Al diffusion along the Rh Σ5(001) twist GB (fcc) by DFT-PBEsol (remark: the same calculation in r2SCAN missed its lab check) → migration barrier of the pair of substitutional Al and a vacancy on Rh sites (along [310]) 0.69 eV, migration barrier of the pair of substitutional Al and a vacancy on Rh sites (along [-130]) 0.70 eV, migration barrier of the Al interstitial or interstitialcy (along [310]) 0.69 eV, migration barrier of the Al interstitial or interstitialcy (along [-130]) 0.70 eV